First-principles data

With PBEsol, we obtain for monoclinic K2SrZn2S4 in C2/m a calculated band gap of 2.1 eV.